Formula	System	Method	Remark	Result
Zr on the Ti site at the 180° ferroelectric domain wall on the (100) plane in tetragonal PbTiO3	under SrTiO3 epitaxial constraint on a and b, charge state 0, defect at (0.5, 0.5, 0.5) in paraelectric-cell coordinates, wall area per defect 65 Å², wall advancing as a flat plane	LDA on r2SCAN+rVV10 geometries	not checked against measurements; may not be converged with the cell's length	barrier to the wall stepping through the defect in the more favourable direction 0.264 eV; Ea for the wall step through the defect, harder direction 0.265 eV; overall DW propagation barrier across the defect site (easier direction) 0.443 eV; highest overall energy barrier for domain-wall motion past the defect in the harder direction 0.445 eV; Eb of the pristine domain wall (same wall area) 0.360 eV
Sc in place of Hf at the 180° domain wall on (100) in polar orthorhombic (Pca21) Hf0.5Zr0.5O2	with the tetragonal pattern reversed and the polar layers in register, cations ordered in planes that alternate along c, charge -1, defect at (0, 0, 0) of the non-polar parent's cell, one defect per 51 Å² of wall, wall moving with oxygen crossing the cation plane	HSE06 on r2SCAN+rVV10 geometries	not checked against measurements; uncorrected for its images' field, which can attract the wall	barrier to the wall stepping through the defect in the more favourable direction 0.031 eV; Ea for the wall step through the defect, harder direction 0.192 eV; overall DW propagation barrier across the defect site (easier direction) 0.186 eV; highest overall energy barrier for domain-wall motion past the defect in the harder direction 0.225 eV
vacancy of O at the 180° domain wall on (11-20) in R3c LiNbO3	Y-type domain wall, defect charge +2, position (0.25, 0.625, 0.875) referred to the paraelectric parent's rhombohedral cell, one defect per 82 Å² in the wall plane	r2SCAN on r2SCAN+rVV10 geometries	not checked against measurements; uncorrected for its images' field, which can attract the wall	barrier to the wall stepping through the defect in the more favourable direction 0.184 eV; Ea for the wall step through the defect, harder direction 0.224 eV; overall DW propagation barrier across the defect site (easier direction) 0.283 eV; highest overall energy barrier for domain-wall motion past the defect in the harder direction 0.309 eV
a vacancy of O at the 180° domain wall on (100) in tetragonal BaTiO3	with a and b clamped to SrTiO3, charge +2, defect at (0, 0.5, 0.5) of the non-polar parent's cell, one defect per 65 Å² of wall, wall moving held flat	PBEsol on r2SCAN+rVV10 geometries	not checked against measurements; uncorrected for its images' field, which can attract the wall	barrier to the wall stepping through the defect in the more favourable direction 0.263 eV; Ea for the wall step through the defect, harder direction 0.296 eV; overall DW propagation barrier across the defect site (easier direction) 0.351 eV; highest overall energy barrier for domain-wall motion past the defect in the harder direction 0.351 eV
substitutional C on the N site at the 180° domain wall lying in the (10-10) plane of wurtzite AlN	IDB* (zigzag), biaxial (0001) strain of +4%, defect charge state -1, areal density on the wall 1/(94 Å²), wall motion with no bowing or kinks allowed	HSE06 on r2SCAN+rVV10 geometries	not checked against measurements; uncorrected for its images' field, which can attract the wall	barrier to the wall stepping through the defect in the more favourable direction 1.860 eV; Ea for the wall step through the defect, harder direction 1.874 eV; overall DW propagation barrier across the defect site (easier direction) 2.029 eV; highest overall energy barrier for domain-wall motion past the defect in the harder direction 2.053 eV
O vacancy at the 180° domain boundary on the (010) plane in polar Pca2₁ HfO2	wall without tetragonal-mode reversal or polar-layer shift, moving with O kept inside its metal tetrahedron, one q = 0 defect per 53 Å² of wall, located at (0.25, 0.75, 0.25) in the non-polar parent cell, 3-fold O site	HSE06 on r2SCAN+rVV10 geometries	not checked against measurements	barrier to the wall stepping through the defect in the more favourable direction 0.123 eV; Ea for the wall step through the defect, harder direction 0.123 eV; overall DW propagation barrier across the defect site (easier direction) 0.328 eV; highest overall energy barrier for domain-wall motion past the defect in the harder direction 0.329 eV; Eb of the pristine domain wall (same wall area) 0.254 eV
Lu in place of Al at the 180° domain wall on (10-10) in wurtzite AlN	the zigzag inversion boundary IDB*, charge 0, one defect per 93 Å² of wall, wall moving held flat	r2SCAN on r2SCAN+rVV10 geometries	not checked against measurements	barrier to the wall stepping through the defect in the more favourable direction 3.224 eV; Ea for the wall step through the defect, harder direction 3.318 eV; overall DW propagation barrier across the defect site (easier direction) 3.298 eV; highest overall energy barrier for domain-wall motion past the defect in the harder direction 3.323 eV; Eb of the pristine domain wall (same wall area) 3.110 eV
substitutional Er on the Al site at the 180° domain wall lying in the (10-10) plane of wurtzite AlN	IDB* zigzag inversion boundary, net charge 0 on the defect, defect density on the wall 1 per 93 Å², wall moving as a whole flat front	HSE06 on r2SCAN+rVV10 geometries	not checked against measurements	barrier to the wall stepping through the defect in the more favourable direction 3.217 eV; Ea for the wall step through the defect, harder direction 3.342 eV; overall DW propagation barrier across the defect site (easier direction) 3.296 eV; highest overall energy barrier for domain-wall motion past the defect in the harder direction 3.342 eV; Eb of the pristine domain wall (same wall area) 3.071 eV
Y in place of Zr at the 180° domain wall on (100) in polar orthorhombic (Pca21) ZrO2	with the tetragonal pattern kept and the polar layers in register, charge -1, defect at (0, 0, 0) of the non-polar parent's cell, one defect per 51 Å² of wall, wall moving with oxygen staying in its cation tetrahedron	r2SCAN on r2SCAN+rVV10 geometries	not checked against measurements; the fixed cell favours places midway through a step; depends on the cell's width; uncorrected for its images' field, which can attract the wall	barrier to the wall stepping through the defect in the more favourable direction 0.016 eV; Ea for the wall step through the defect, harder direction 0.018 eV; overall DW propagation barrier across the defect site (easier direction) 0.245 eV; highest overall energy barrier for domain-wall motion past the defect in the harder direction 0.250 eV
H substituting for O at the 180° domain wall on (010) in ferroelectric orthorhombic (Pca2_1) Hf0.5Zr0.5O2	cations ordered in alternating (001) layers, Pbca-type wall reversing the tetragonal pattern but keeping polar-layer registry, q = +1 defect on a 4-coordinate O site, (0.25, 0.25, 0.25) in the paraelectric parent cell, one per 53 Å² of wall, switching path with O going through the cation plane	r2SCAN+rVV10	not checked against measurements; uncorrected for its images' field, which can attract the wall	barrier to the wall stepping through the defect in the more favourable direction 0.908 eV; Ea for the wall step through the defect, harder direction 0.923 eV; overall DW propagation barrier across the defect site (easier direction) 0.945 eV; highest overall energy barrier for domain-wall motion past the defect in the harder direction 0.949 eV
O vacancy at the 180° domain boundary on the (010) plane in polar Pca2₁ ZrO2	locally Pbca boundary, tetragonal motif reversed, polar layers not offset, defect with charge +2 at (0.25, 0.25, 0.25) in the paraelectric parent cell, O site in 4-fold coordination, 54 Å² of boundary per defect, boundary motion via O ions crossing the metal-atom plane	r2SCAN+rVV10	not checked against measurements; uncorrected for its images' field, which can attract the wall	barrier to the wall stepping through the defect in the more favourable direction 1.095 eV; Ea for the wall step through the defect, harder direction 1.166 eV; overall DW propagation barrier across the defect site (easier direction) 1.250 eV; highest overall energy barrier for domain-wall motion past the defect in the harder direction 1.250 eV
Fe on the Ti site at the 180° ferroelectric domain wall on the (100) plane in tetragonal PbTiO3	under SrTiO3 epitaxial constraint on a and b, charge state -1, defect at (0.5, 0.5, 0.5) in paraelectric-cell coordinates, wall area per defect 65 Å², wall advancing as a flat plane	r2SCAN+rVV10	not checked against measurements; uncorrected for its images' field, which can attract the wall	barrier to the wall stepping through the defect in the more favourable direction 0.215 eV; Ea for the wall step through the defect, harder direction 0.217 eV; overall DW propagation barrier across the defect site (easier direction) 0.378 eV; highest overall energy barrier for domain-wall motion past the defect in the harder direction 0.379 eV
Sr substituting for Zr at the 180° domain wall on (010) in ferroelectric orthorhombic (Pca2_1) ZrO2	tetragonal order retained and polar layers in registry across the DW, defect charge -2, site (0, 0, 0) of the nonpolar reference cell, 1 defect/54 Å² of DW, DW propagation by intra-tetrahedral O displacement	LDA on r2SCAN+rVV10 geometries	not checked against measurements; the periodic cell distorts the wall's potential step; the wall slides freely from some places; uncorrected for its images' field, which can attract the wall	barrier to the wall stepping through the defect in the more favourable direction 0.069 eV; Ea for the wall step through the defect, harder direction 0.158 eV; overall DW propagation barrier across the defect site (easier direction) 0.443 eV; highest overall energy barrier for domain-wall motion past the defect in the harder direction 0.482 eV
Nb in place of Ta at the 180° domain wall on (11-20) in R3c LiTaO3	the Y wall, charge 0, defect at (0.5, 0.5, 0.5) of the non-polar parent's rhombohedral cell, one defect per 81 Å² of wall	HSE06 on r2SCAN+rVV10 geometries	not checked against measurements	barrier to the wall stepping through the defect in the more favourable direction 0.124 eV; Ea for the wall step through the defect, harder direction 0.125 eV; overall DW propagation barrier across the defect site (easier direction) 0.160 eV; highest overall energy barrier for domain-wall motion past the defect in the harder direction 0.162 eV; Eb of the pristine domain wall (same wall area) 0.099 eV
La substituting for Hf at the 180° domain wall on (010) in ferroelectric orthorhombic (Pca2_1) HfO2	tetragonal order retained and polar layers in registry across the DW, defect charge -1, site (0, 0, 0) of the nonpolar reference cell, 1 defect/106 Å² of DW, DW propagation by intra-tetrahedral O displacement	LDA on r2SCAN+rVV10 geometries	not checked against measurements; uncorrected for its images' field, which can attract the wall	barrier to the wall stepping through the defect in the more favourable direction 0.054 eV; Ea for the wall step through the defect, harder direction 0.552 eV; overall DW propagation barrier across the defect site (easier direction) 0.645 eV; highest overall energy barrier for domain-wall motion past the defect in the harder direction 0.891 eV
substitutional As on the N site at the 180° domain wall lying in the (10-10) plane of wurtzite AlN	IDB* zigzag inversion boundary, net charge 0 on the defect, defect density on the wall 1 per 185 Å², wall moving as a whole flat front	PBEsol on r2SCAN+rVV10 geometries	not checked against measurements	barrier to the wall stepping through the defect in the more favourable direction 5.432 eV; Ea for the wall step through the defect, harder direction 5.536 eV; overall DW propagation barrier across the defect site (easier direction) 5.640 eV; highest overall energy barrier for domain-wall motion past the defect in the harder direction 5.649 eV; Eb of the pristine domain wall (same wall area) 5.594 eV
K on the Ba site at the 180° ferroelectric domain wall on the (100) plane in tetragonal BaTiO3	under SrTiO3 epitaxial constraint on a and b, charge state -1, defect at (0, 0, 0) in paraelectric-cell coordinates, wall area per defect 65 Å², wall advancing as a flat plane	HSE06 on r2SCAN+rVV10 geometries	not checked against measurements; uncorrected for its images' field, which can attract the wall; may not be converged with the cell's length	barrier to the wall stepping through the defect in the more favourable direction 0.467 eV; Ea for the wall step through the defect, harder direction 0.471 eV; overall DW propagation barrier across the defect site (easier direction) 0.471 eV; highest overall energy barrier for domain-wall motion past the defect in the harder direction 0.471 eV
substitutional Gd on the Al site at the 180° domain wall lying in the (21-30) plane of wurtzite AlN	IDB* with kinks 2.5 u.c. apart, migration step = shift of the existing kinks, q = 0, A_wall = 82 Å² per defect	HSE06 on r2SCAN+rVV10 geometries	not checked against measurements	barrier to the wall stepping through the defect in the more favourable direction 0.787 eV; Ea for the wall step through the defect, harder direction 0.827 eV; overall DW propagation barrier across the defect site (easier direction) 1.155 eV; highest overall energy barrier for domain-wall motion past the defect in the harder direction 1.173 eV; Eb of the pristine domain wall (same wall area) 1.011 eV
substitutional Si on the Ga site at the 180° domain wall lying in the (21-30) plane of wurtzite GaN	IDB* with kinks 2.5 u.c. apart, migration step = shift of the existing kinks, q = +1, A_wall = 87 Å² per defect	LDA on r2SCAN+rVV10 geometries	not checked against measurements; uncorrected for its images' field, which can attract the wall	barrier to the wall stepping through the defect in the more favourable direction 1.567 eV; Ea for the wall step through the defect, harder direction 1.569 eV; overall DW propagation barrier across the defect site (easier direction) 1.567 eV; highest overall energy barrier for domain-wall motion past the defect in the harder direction 1.629 eV
substitutional Ti on the Al site at the 180° domain wall lying in the (21-30) plane of wurtzite AlN	IDB* with kinks 2.5 u.c. apart, migration step = shift of the existing kinks, q = +1, A_wall = 82 Å² per defect	r2SCAN on r2SCAN+rVV10 geometries	not checked against measurements; uncorrected for its images' field, which can attract the wall	barrier to the wall stepping through the defect in the more favourable direction 0.799 eV; Ea for the wall step through the defect, harder direction 0.799 eV; overall DW propagation barrier across the defect site (easier direction) 1.102 eV; highest overall energy barrier for domain-wall motion past the defect in the harder direction 1.144 eV
substitutional Ta on the Ga site at the 180° domain wall lying in the (21-30) plane of wurtzite GaN	IDB* with kinks 2.5 u.c. apart, migration step = shift of the existing kinks, q = +2, A_wall = 87 Å² per defect	LDA on r2SCAN+rVV10 geometries	not checked against measurements; uncorrected for its images' field, which can attract the wall	barrier to the wall stepping through the defect in the more favourable direction 0.661 eV; Ea for the wall step through the defect, harder direction 0.666 eV; overall DW propagation barrier across the defect site (easier direction) 1.349 eV; highest overall energy barrier for domain-wall motion past the defect in the harder direction 1.349 eV
a proton bound to O at the 180° domain wall on (110) in polar orthorhombic (Pca21) HfO2	with the tetragonal pattern reversed and the polar layers in register, charge +1, defect at (0.25, 0.75, 0.25) of the non-polar parent's cell, 3-fold O site, one defect per 73 Å² of wall, wall moving with oxygen crossing the cation plane	LDA on r2SCAN+rVV10 geometries	not checked against measurements; depends on the cell's width; a lower path may be missing; uncorrected for its images' field, which can attract the wall	barrier to the wall stepping through the defect in the more favourable direction 0.224 eV; Ea for the wall step through the defect, harder direction 0.334 eV; overall DW propagation barrier across the defect site (easier direction) 0.436 eV; highest overall energy barrier for domain-wall motion past the defect in the harder direction 0.437 eV
O vacancy at the 180° domain boundary on the (100) plane in polar Pca2₁ Hf0.5Zr0.5O2	tetragonal distortion in phase across the boundary, polar layers not offset, cation planes alternating along the c axis, net charge 0, defect at nonpolar parent coordinates (0.25, 0.75, 0.25), O site of coordination number 3, 51 Å² of boundary per defect, boundary motion with O confined to its cation tetrahedron	PBEsol on r2SCAN+rVV10 geometries	not checked against measurements; the wall slides freely from some places; the fixed cell favours places midway through a step; depends on the cell's width	barrier to the wall stepping through the defect in the more favourable direction 0.060 eV; Ea for the wall step through the defect, harder direction 0.062 eV; overall DW propagation barrier across the defect site (easier direction) 0.385 eV; highest overall energy barrier for domain-wall motion past the defect in the harder direction 0.391 eV
F substituting for O at the 180° domain wall on (010) in ferroelectric orthorhombic (Pca2_1) Hf0.5Zr0.5O2	cations ordered in alternating (001) layers, Pbca-type wall reversing the tetragonal pattern but keeping polar-layer registry, q = +1 defect on a 3-coordinate O site, (0.25, 0.75, 0.25) in the paraelectric parent cell, one per 53 Å² of wall, switching path with O going through the cation plane	LDA on r2SCAN+rVV10 geometries	not checked against measurements; uncorrected for its images' field, which can attract the wall	barrier to the wall stepping through the defect in the more favourable direction 0.804 eV; Ea for the wall step through the defect, harder direction 0.872 eV; overall DW propagation barrier across the defect site (easier direction) 0.866 eV; highest overall energy barrier for domain-wall motion past the defect in the harder direction 0.872 eV
Si substituting for Hf at the 180° domain wall on (010) in ferroelectric orthorhombic (Pca2_1) HfO2	with the tetragonal pattern reversed and the polar layers in register, which is locally Pbca, charge 0, defect at (0, 0, 0) of the non-polar parent's cell, one defect per 53 Å² of wall, wall moving with oxygen staying in its cation tetrahedron	r2SCAN+rVV10	not checked against measurements	barrier to the wall stepping through the defect in the more favourable direction 1.440 eV; Ea for the wall step through the defect, harder direction 1.869 eV; overall DW propagation barrier across the defect site (easier direction) 2.134 eV; highest overall energy barrier for domain-wall motion past the defect in the harder direction 2.134 eV; Eb of the pristine domain wall (same wall area) 2.124 eV
Gd substituting for Hf at the 180° domain wall on (010) in ferroelectric orthorhombic (Pca2_1) HfO2	with the tetragonal pattern reversed and the polar layers in register, which is locally Pbca, charge -1, defect at (0, 0, 0) of the non-polar parent's cell, one defect per 53 Å² of wall, wall moving with oxygen staying in its cation tetrahedron	LDA on r2SCAN+rVV10 geometries	not checked against measurements; uncorrected for its images' field, which can attract the wall	barrier to the wall stepping through the defect in the more favourable direction 1.783 eV; Ea for the wall step through the defect, harder direction 1.841 eV; overall DW propagation barrier across the defect site (easier direction) 2.168 eV; highest overall energy barrier for domain-wall motion past the defect in the harder direction 2.210 eV
Zr in place of Hf at the 180° domain wall on (100) in polar orthorhombic (Pca21) HfO2	with the tetragonal pattern kept and the polar layers in register, charge 0, defect at (0, 0, 0) of the non-polar parent's cell, one defect per 51 Å² of wall, wall moving with oxygen staying in its cation tetrahedron	HSE06 on r2SCAN+rVV10 geometries	not checked against measurements; the fixed cell favours places midway through a step; depends on the cell's width	barrier to the wall stepping through the defect in the more favourable direction 0.294 eV; Ea for the wall step through the defect, harder direction 0.294 eV; overall DW propagation barrier across the defect site (easier direction) 0.342 eV; highest overall energy barrier for domain-wall motion past the defect in the harder direction 0.342 eV
Bi in place of Hf at the 180° domain wall on (010) in polar orthorhombic (Pca21) Hf0.5Zr0.5O2	with the tetragonal pattern reversed and the polar layers in register, which is locally Pbca, cations ordered in planes that alternate along c, charge -1, defect at (0, 0, 0) of the non-polar parent's cell, one defect per 53 Å² of wall, wall moving with oxygen crossing the cation plane	HSE06 on r2SCAN+rVV10 geometries	not checked against measurements; uncorrected for its images' field, which can attract the wall	barrier to the wall stepping through the defect in the more favourable direction 0.928 eV; Ea for the wall step through the defect, harder direction 0.987 eV; overall DW propagation barrier across the defect site (easier direction) 0.928 eV; highest overall energy barrier for domain-wall motion past the defect in the harder direction 0.995 eV
substitutional La on the Al site at the 180° domain wall lying in the (11-20) plane of wurtzite AlN	armchair domain wall, defect charge 0, wall area per defect 107 Å², moving as a flat plane	PBEsol on r2SCAN+rVV10 geometries	not checked against measurements	barrier to the wall stepping through the defect in the more favourable direction 1.691 eV; Ea for the wall step through the defect, harder direction 1.691 eV; overall DW propagation barrier across the defect site (easier direction) 2.043 eV; highest overall energy barrier for domain-wall motion past the defect in the harder direction 2.043 eV; Eb of the pristine domain wall (same wall area) 1.873 eV
Zr in place of Nb at the 180° domain wall on (11-20) in R3c LiNbO3	the Y wall, charge -1, defect at (0, 0, 0) of the non-polar parent's rhombohedral cell, one defect per 82 Å² of wall	LDA on r2SCAN+rVV10 geometries	not checked against measurements; uncorrected for its images' field, which can attract the wall	barrier to the wall stepping through the defect in the more favourable direction 0.119 eV; Ea for the wall step through the defect, harder direction 0.119 eV; overall DW propagation barrier across the defect site (easier direction) 0.187 eV; highest overall energy barrier for domain-wall motion past the defect in the harder direction 0.190 eV
substitutional Li on the Zn site at the 180° domain wall lying in the (10-10) plane of wurtzite ZnO	IDB* zigzag inversion boundary, net charge -1 on the defect, defect density on the wall 1 per 101 Å², wall moving as a whole flat front	LDA on r2SCAN+rVV10 geometries	not checked against measurements; uncorrected for its images' field, which can attract the wall	barrier to the wall stepping through the defect in the more favourable direction 1.466 eV; Ea for the wall step through the defect, harder direction 1.590 eV; overall DW propagation barrier across the defect site (easier direction) 1.658 eV; highest overall energy barrier for domain-wall motion past the defect in the harder direction 1.666 eV
interstitial Li at the 180° domain wall on (010) in polar orthorhombic (Pca21) Hf0.5Zr0.5O2	cations ordered in alternating (001) layers, Pbca-type wall reversing the tetragonal pattern but keeping polar-layer registry, q = +1 defect on the (0, 0, 0.5) site of the paraelectric parent cell, one per 53 Å² of wall, switching path with O going through the cation plane	HSE06 on r2SCAN+rVV10 geometries	not checked against measurements; uncorrected for its images' field, which can attract the wall	barrier to the wall stepping through the defect in the more favourable direction 0.821 eV; Ea for the wall step through the defect, harder direction 0.851 eV; overall DW propagation barrier across the defect site (easier direction) 1.008 eV; highest overall energy barrier for domain-wall motion past the defect in the harder direction 1.009 eV